Simulation summary

r²SCAN predicts that a (0001)-oriented rhombohedral Li₃Ti₃Ta₅Ir₈Si₈ surface (No. 160) (remark: may be polar) has a surface energy σ of 1.83 J m⁻².

r²SCAN predicts that a (111)-oriented orthorhombic Y₇Ga₁₆Sb surface (No. 38) has a surface energy σ of 0.95 J m⁻².